1. 3C-carborundum, point defect Zn_C, q = +1, 3 unpaired spins, without phonon-carrier scattering: PBEsol (partly with r²SCAN force constants) + T-matrix and Boltzmann transport (remark: the same calculation in r2SCAN missed its lab check on dopants that give free carriers; the defect's scattering is probably a little low; leaves out scattering by the defect's spin or reorientation; may not be converged in the phonon mesh; rough, as it's largely extrapolated to long waves; from a small supercell, whose images affect the defect strongly) lattice thermal conductivity at 300 K for a defect concentration of 1 × 10²¹ cm⁻³ 69.6 W/(m K)